Simulation summary

| Formula | Space group | Case | experiment | Functional | Calculated electronic band gap [eV] |
|---|---|---|---|---|---|
| Hg4SnS4Te | R3m, No. 160 | - | - | DFT (r2SCAN) | 0.0 |
| Ag2ZnIn | R3m, No. 160 | - | - | PBEsol+D3 | 0.0 |
| In3GaP3Sb | R3m | +3% uniaxial strain along [1-100], other dimensions held | - | PBE0 | 1.1 |
| Ta6SeS | Pm-3, No. 200 | - | - | DFT (r2SCAN) | 0.0 |
| TiRhPtAu | Pmmm, No. 47 | - | - | r2SCAN+SOC | 0.0 |
| KCaScF6 | P-6 | - | - | DD-RSH-CAM | 12.9 |
| YAgSeS | Cm, No. 8 | - | - | hybrid DFT (HSE06) | 2.8 |
| ZnAg | R-3m | - | ZnAg (phase not stated): band gap = 0 eV (metallic, no gap) | DFT-PBEsol | 0.0 |
| cubic perovskite MgRbCl3 | - | - | - | hybrid DFT (HSE06) | 5.6 |
| V2Al3 | C2/m, No. 12 | - | - | HISS | 0.0 |
| MgLaNiSi2 | I-4m2, No. 119 | - | - | r2SCAN+rVV10 | 0.0 |
| CrRu3 | Pm-3m, No. 221 | - | - | PBEsol+SOC | 0.0 |
| CsRhS2 | R-3m, No. 166 | - | - | hybrid DFT (HSE06) | 2.1 |
| Mg2GeO4 | Imma, No. 74 | +2% axial strain in the [001] direction | Mg2GeO4 (spinel, Fd-3m): optical gap = 5.1 eV (film, spectroscopic ellipsometry) | HISS | 6.2 |
| GaAl3P3As | Pm, No. 6 | - | - | hybrid DFT (HSE06) | 2.1 |
| TaNb2Sb3 | Imm2 | - | - | rev-vdW-DF2 | 0.0 |